bare ruthenium(0001), reaction [C4H10O3P]H* + MoCl5 → [C4H10O3P]MoCl4* + HCl at a full inhibitor layer of butylphosphonic acid (bound by BuPO3H2 → PC4H10O3* + ½ H2; 5.7 per nm²), 1.57 nm² supercell by r2SCAN+rVV10 (remark: not checked against measurements; from a constrained structure, not a true saddle; the adsorbed precursor is ionized, so this holds only at about one per cell; the reference layer relaxed to a lower form) -> activation energy from the adsorbed state 4.17 eV
Ni substituting for Al at the asymmetric 35.4° grain boundary (1 -4 1)/(-11 -4 5) (Σ27) in CsCl-type NiAl, lowest arrangement found, 3.83 antisite atoms per nm² by PBEsol + Landauer transport (remark: the same calculation in r2SCAN missed its lab check on pure metals' clean boundaries) -> specific resistance (resistance × area) 0.805 fΩ m², 1 − T̄ for electrons incident from the (1 -4 1) grain (T̄ = mean transmission probability) 44.4 %, 1 − T̄ for electrons incident from the (-11 -4 5) grain (T̄ = mean transmission probability) 45.8 %, G/A (Landauer) 0.5599 ×10¹⁵ S/m²
H-terminated Si(111) (one H per surface Si atom), etch step (*Si)SiHCl2 → *SiCl + SiHCl(g) (SiHCl leaving), 1.15 nm² surface cell by RPBE//r2SCAN+rVV10 (remark: r2SCAN+rVV10 missed its lab check on desorption) -> rxn energy (to sep. products) 1.79 eV
an isolated pair of neutral Rh and W atoms, lowest electronic state found, classical scattering by the repulsive part of the potential, by centre-of-mass energy by scalar-relativistic CCSD(T) (remark: not checked against measurements) -> momentum-transfer cross section at 100 eV 4.74 Å²
second intermediate in the aqueous cleavage of the Si-O bond of Si(CH3)(OH)2-OSiH3 (a cluster model of a low-k organosilicate) by H2F3⁻, 3 further explicit waters, etchant at 1 mol/L, associative path; at this point: adduct by ωB97M-V/SMD//B3LYP-D4 -> Si(central)–O(leaving) Wiberg index 0.68, intrinsic atomic orbital (IAO) charge on the Si center 1.81 e, leaving-oxygen IAO charge -1.02 e, Wiberg bond order (WBO) of the new silicon–fluorine bond 0.47
one H2 molecule on free-standing graphene with a 21.8° tilt boundary of pentagons and heptagons, at the vdW adsorption minimum by r2SCAN+rVV10 -> distance d_CM along the surface normal from the sheet's mid-plane to the centre of mass 2.96 Å, lateral distance of the center of mass from the defect center 0.05 Å, acute angle between the molecule's axis and the sheet's normal 84 degrees, net Bader charge on the molecule 0.00 e, minimum distance between H of the molecule and C of the sheet 3.12 Å, H-H bond length in the molecule 0.744 Å
a-Al2O3 (7.2 OH/nm²), WCl5 adsorbed on a full inhibitor layer of aniline (bound by aniline + OH* → C6H6N* + H2O; 4.5 per nm²), less one molecule per cell,, 1.11 nm² supercell by transition-state theory on HSE06-D3(BJ)//r2SCAN+rVV10 (remark: not checked against measurements; one patch of a glass that a learned potential made; the slab has a lower form; with estimated vibrations) -> activation energy for molecular desorption from the Arrhenius equation at 400 °C 0.66 eV, log10 k_des (k_des in s⁻¹) for desorption of the intact molecule at 250 °C 10.3, log10 k_des (k_des in s⁻¹) for desorption of the intact molecule at 400 °C 11.7, log10 k_des (k_des in s⁻¹) for desorption of the intact molecule at 550 °C 12.6
gas-phase dissociative ionization e⁻ + AsMe2(SMe) → AsMe(SMe) + CH3⁺ + 2 e⁻ by PBE0-D3(BJ)//ωB97X-D3(BJ) (remark: not checked against measurements) -> thermochemical threshold E_th(0 K) 12.50 eV
GaMe3 adsorbed on Si0.5Ge0.5(100)-(2×1), with one Cl on each dimer atom, coverage 0.82 per nm², reacted: split into GaC2H6Cl (with Cl from the surface, on Cl) and CH3 (on Ge), 1 Ga-C bond opened by ωB97M-V//r2SCAN+rVV10 (remark: not checked against measurements; one random arrangement of the alloy; other products may be lower) -> reactive adsorption energy E_ads vs. gas-phase adsorbate (more negative = stronger binding) -1.48 eV
gas-phase reaction SiMe4 + H2O → SiMe3(OH) + CH4 by r2SCAN-D4//PBE0-D3(BJ) -> reaction enthalpy change, ΔH_rxn (298 K) -105.7 kJ/mol
4H-silicon carbide, N-N pair (N_C–N_C), 4H polytype, charge 0, Cs symmetry, local vibrational mode: the highest of 2, in a phonon gap by DFT (r2SCAN) (remark: its lab check passed, but had no case like this) -> harmonic isotopic shift on replacing both ¹⁴N atoms of the defect with ¹⁵N -14.4 cm⁻¹
α-quartz silica, K-C pair (K_i–C_Si), charge +1, atom: K with 8 O at 2.39 to 3.21 Å, 1 C at 2.95 Å and 3 Si at 3.02 to 3.05 Å, part of the defect by HSE06 ΔSCF on r2SCAN geometries (remark: such values missed their lab check, which had only other elements) -> K 2p core-level binding energy shift relative to interstitial K in charge state +1 -0.14 eV
bare molybdenum(110), full inhibitor layer of octylphosphonic acid (bound by OctPO3H2 → PC8H18O3* + ½ H2), supercell area 1.54 nm², surface density 5.9 molecules per nm² by optB88-vdW//r2SCAN+rVV10 (remark: r2SCAN+rVV10 missed its lab check on layers' densities and losses) -> total reaction energy of the layer divided by its number of molecules -3.26 eV, reaction energy of re-inserting the least stable molecule into the layer -2.55 eV
low-k organosilicate glass (SiCOH) with a 1:1 CH3:Si ratio (Si22C22O33H66 supercell), one He atom, site of lowest insertion energy in one supercell, nearest atom of the unperturbed glass 2.73 Å from its center, tightest contact He–H 2.74 Å, thermal motion neglected by r2SCAN+rVV10 (remark: the glass is a bond-switching model) -> net charge on the He atom by Bader partitioning -0.01 e, greatest distance moved by any atom of the glass 0.03 Å, glass deformation energy E_def 0.00 eV
CaSi2 [R-3m], Ca-Si divacancy by DFT (PBEsol) (remark: the same calculation in r2SCAN missed its lab check on diffusion in compounds) -> basal-plane migration energy 0.53 eV, Q⊥c (formation plus migration), stoichiometric crystal at 300 °C 2.80 eV
fluorinated (-111) facet of m-HfO2 carrying 18.3 F per square nanometre, ligand transfer F* + Ga(CH3)3 → CH3* + GaF(CH3)2, which hands CH3 to a top Hf atom (originally bonded to 5 F and 3 O), 1.31 nm² surface cell by r2SCAN+rVV10 (remark: this method missed its lab check on barriers; a lower path may exist; the starting site has a lower form; the surface is metastable, as it has a lower form) -> activation barrier relative to the adsorbed state 0.65 eV, ΔE_TS (relative to the separated reactants) 0.06 eV, reverse activation energy from the adsorbed products 0.06 eV, E_a,overall (largest rise from any state to a later one, incl. desorption) 1.58 eV
Co(0001) with an adatom, reaction CoCl2(PMe3)* + PMe3(g) → CoCl2(PMe3)2* at the added Co atom (originally bonded to 3 Co), 1.31 nm² surface cell by r2SCAN+rVV10 (remark: not checked against measurements; a ligand lies nearer to the terrace than to the adatom; a state may be metastable) -> reaction energy of the ligand uptake step -1.25 eV
gas-phase reaction TeH(nPr) → Te + C3H8 by transition-state theory on ωB97M-V//PBE0-D3(BJ) (remark: not checked against measurements; the products need a change of spin) -> base-10 logarithm of the high-pressure limiting rate constant (in s⁻¹) at 200 °C -4.7, base-10 logarithm of the high-pressure limiting rate constant (in s⁻¹) at 300 °C -1.6, base-10 logarithm of the high-pressure limiting rate constant (in s⁻¹) at 400 °C 0.6
gas-phase dissociative ionization e⁻ + SiF3(Me-amd) → SiF2(Me-amd) + F⁺ + 2 e⁻, Me-amd: N,N'-dimethylacetamidinato by ωB97M-V//ωB97X-D3(BJ) (remark: not checked against measurements) -> thermochemical threshold E_th(0 K) 24.39 eV
SiO2 film on (11-20)-oriented 4H-SiC, Si atom (bonded to 3 O at 1.58 to 1.76 Å and 1 C at 1.85 Å; 3.3 Å from the defect's centre; 0.8 Å into the amorphous SiO2 from the interface) at interstitial C (charge +2; 0.7 Å into the amorphous SiO2 from the interface) in a stack by HSE06 ΔSCF (remark: atoms' shifts narrowly missed their lab check; one small model of the interface; atoms move off their sites; the frozen core made Si's shifts 12% too large in test molecules; includes this model's interface dipole) -> ΔE_B(Si 2p) relative to the mean E_B inside the 4H-SiC without the defect 3.37 eV
ionizing collision of an electron with a free CoCl2(AsH3) molecule producing CoCl(AsH3) + Cl⁺ + 2e by PBE0-D3(BJ)//ωB97X-D3(BJ) (remark: not checked against measurements) -> thermochemical threshold E_th(0 K) 16.57 eV
gaseous ZrH2, name: zirconium dihydride by ωB97M-V without VV10//ωB97X-D3(BJ) -> magnitude of the dipole moment 2.74 D
amorphous Ga-Zn oxide (Ga:Zn = 1:1), Ga atom (neighbours O at 1.81, 1.81, 1.84 and 1.92 Å; nearest metal Zn at 2.90 Å; 3.27 Å from the defect) at an O vacancy (charge +1; the missing O was bonded to 1 Ga and 2 Zn; nearest metals Ga at 1.6 Å, Zn at 1.6 Å, Zn at 2.5 Å, Ga at 3.3 Å and Ga at 3.3 Å) by DFT (r2SCAN) (remark: a learned potential made the glass; this form is never the stable one in HSE06) -> spin-up minus spin-down s-electron count in the atomic PAW sphere 0.002 electrons, p-electron spin moment of the atom within its PAW sphere 0.002 electrons, d-orbital spin population in the atom's PAW sphere 0.002 electrons
the gas-phase ion-pair formation e⁻ + Hf(CF3)(OMe)3 → Hf(CF3)(OMe)2⁺ (rearranged) + OCH3⁻ + e⁻ by B2GP-PLYP-D3(BJ)//ωB97X-D3(BJ) (remark: not checked against measurements) -> thermochemical threshold E_th(0 K) 8.73 eV
H2S adsorbed on hydroxylated m-ZrO2(-111), 4.5 bridging OH nm⁻², coverage 0.75 per nm², reacted: split into SH (on Zr) and H (on O), 1 S-H bond opened by RPBE-D3//r2SCAN+rVV10 (remark: not checked against measurements; other products may be lower) -> reactive adsorption energy E_ads vs. gas-phase adsorbate (more negative = stronger binding) -0.99 eV
pseudomorphic Pt on Pd(110), 1 monolayer by r2SCAN+rVV10 (remark: the program warned about an electronic state; the slab's magnetism may be an artefact) -> electron work function 5.33 eV, d_min between first-ML atoms and substrate Pd 2.67 Å, Bader charge q per atom, first atomic layer -0.14 e, absolute Hirshfeld spin moment per atom of the top layer 0.61 μB, ε_d − E_F (top layer) -2.14 eV
(0001) surface of β-Si3N4 bearing 6.0 NH2 and 6.0 NH per square nanometer, band of the antisymmetric C-H stretch of CH3 bonded to N (the highest in wavenumber of 3 such; one mode per cell) at the reacting site after the step N-H* + HfCp(NMe2)3 → N-Hf(C5H5)(NMe2)2* + HNMe2, cell area 1.5 nm² by DFT (PBEsol) (remark: not checked against measurements; the product may have lower forms; rough, from few k-points) -> integrated IR absorption intensity per cell, summed over both in-plane polarisations 15 km/mol
amorphous InGaZnO_x (In/Ga/Zn molar ratio 3/1/2), Ga atom (neighbours O at 1.83, 1.92, 1.93, 1.98 and 2.17 Å; nearest metal In at 3.09 Å), pristine structure from quench run 4 by r2SCAN ΔSCF (remark: not checked against measurements; a learned potential made the glass) -> Ga 2p core-level binding energy shift relative to the Ga average in the defect-free film 0.02 eV
interstitial chlorine in amorphous Ga2O3, averaged over sites, Fermi level at E_C, chemical potential from ½Cl2 by DD-PBE0 (remark: a learned potential made the glass; not checked against measurements) -> energy of formation for charge state -1 -1.78 eV
gas-phase ion-pair dissociation e⁻ + Ru(O)H → RuH⁺ + O⁻ + e⁻ by r2SCAN-D4//ωB97X-D3(BJ) (remark: not checked against measurements; a ground state's spin is unsure) -> thermochemical threshold E_th(0 K) 12.19 eV
amorphous In-Ga oxide (In:Ga = 1:2), Ga atom (neighbours O at 1.81, 1.84, 1.86 and 1.91 Å; nearest metal Ga at 2.71 Å; 3.41 Å from the defect) at an O vacancy (charge +2; the missing O was bonded to 1 In and 2 Ga; nearest metals Ga at 2.1 Å, In at 2.1 Å, Ga at 2.2 Å, Ga at 2.6 Å and Ga at 3.4 Å) by DFT (r2SCAN) (remark: not checked against measurements; a learned potential made the glass; includes a lasting rearrangement of the glass; without the cell's charged background, about 0.2 eV higher per unit of positive charge; with the core hole its sign may differ) -> ΔE_B(Ga 1s, initial state) with respect to the pristine-film Ga average 0.39 eV, initial-state chemical shift of the Ga 1s XPS binding energy from the same atom's defect-free value 0.35 eV
Ni(CH3C(O)CHC(CH2)O) adsorbed on Ni/Si-terminated NiSi(010) (axes b < a < c) by rev-vdW-DF2 -> minimum adsorbate–surface Ni–Si distance 2.22 Å, shortest nickel-nickel bond from adsorbate to surface 2.49 Å, minimum adsorbate–surface C–Si distance 1.96 Å, minimum adsorbate–surface O–Si distance 1.72 Å, minimum adsorbate–surface C–Ni distance 2.16 Å, minimum adsorbate–surface O–Ni distance 2.14 Å